First-principles data

compound	symmetry	system	functional	remark	result
Ta4Mo3Ir	Pmmm	-	r²SCAN	-	N(E) within ~0.4 eV of EF 0.519 states/eV per atom; Voigt–Reuss–Hill shear modulus 103.4 GPa; isotropic Young's modulus in the Voigt–Reuss–Hill (VRH) scheme 273.2 GPa; Poisson's ratio νH in the Hill approximation 0.321; polycrystalline P-wave velocity 5.088 km s⁻¹; vt (polycrystal) 2.611 km s⁻¹
CsAsF4	C2	(100) surface, 15.2 Å film	HSEsol+SOC	-	computed band gap 6.18 eV
ordered Cu2Zn0.5Cd0.5GeSe4	#38	-	PET-OMat-S (machine-learned potential)	-	vt (polycrystal) 2.125 km s⁻¹; θD from elastic constants 248.1 K
Ba2Mg4Sn3Sb	#115	neutral Sn interstitial (Sn(i)), 40 atoms per supercell	r2SCAN+SOC	doubtful	N(E) within ~0.4 eV of EF 0.197 states/eV per atom
TaMn2Si	#225	-	SevenNet-0 (machine-learned potential)	-	lowest zone-center optical phonon frequency (negative if imaginary) 187.2 cm⁻¹
BiInSb2Se6	#8	-	MACE-MPA-0+D3(BJ) (machine-learned potential)	-	lowest zone-center optical phonon frequency (negative if imaginary) 40.54 cm⁻¹
(11-20)-oriented ordered Cd0.8Zn0.2S0.8Te0.2 surface	#160	slab thickness = 8.3 Å	TM	-	computed smallest valence-to-conduction band gap at the same k-point 1.599 eV
MnNi5	-	(10-10)-cut slab, thickness ≈ 7 Å, indexed as {11-20} in the underlying hexagonal cell	MS-B86bl	-	vacuum work function 3.90 eV